ReSTe, sheet
functional: PBEsol
remark: doubtful
workfunction: 4.65 eV

HfTe₂, isolated sheet
functional: LDA
workfunction: 4.96 eV

Zr4SSeTe6, sheet
functional: PBE
workfunction: 4.94 eV

CrNbTe4, sheet
functional: PBEsol
workfunction: 4.73 eV

InSbTe₃, isolated sheet
functional: PBE
workfunction: 5.17 eV

W₄Te₃S₅, isolated sheet
functional: PBEsol
remark: doubtful
workfunction: 5.10 eV

VTiS₄, isolated sheet, with the lattice vectors of HfVS₄
functional: PBE
workfunction: 5.85 eV

MoHfTe₄, isolated sheet
functional: r2SCAN
workfunction: 5.37 eV

VS2, sheet
functional: LDA
workfunction: 5.66 eV

HfZrSn2Se8, sheet, -1.2% uniaxial strain along a shortest lattice vector
functional: LDA
workfunction: 5.93 eV

GeSe₂, isolated sheet
functional: PBE
workfunction: 5.62 eV

NbS₂, isolated sheet
functional: PBEsol
workfunction: 5.35 eV